Simulation summary

kalsilite (KAlSiO<sub>4</sub>) in P6<sub>3</sub> (-2% (11-20) biaxial strain) was studied in optB88-vdW (remark: doubtful), where its hole conductivity effective mass (directional harmonic mean) equals 2.000 m₀.
Within PET-MAD-S 1.6 (machine-learned potential), orthorhombic Cu<sub>3</sub>PAs in Pmm2 is found to have a lowest zone-centre optic mode frequency (negative when imaginary) of 90.38 cm⁻¹.
Within GLLB-SC, orthorhombic ordered Sn<sub>0.5</sub>Ge<sub>0.5</sub>S in Pmn2<sub>1</sub> (remark: doubtful: the k-points may have missed a band edge, or a crossing of bands) is found to have an electron effective mass m* of 0.27 m₀.
monoclinic TiSiO<sub>4</sub> in P2 (+1.2% (001) biaxial strain) was studied in rigid-ion Morse (force field), where its strain energy per atom equals 0.555 meV atom⁻¹ and its average in-plane stress (σ<sub>xx</sub> + σ<sub>yy</sub>)/2 (tensile > 0) equals 0.447 GPa.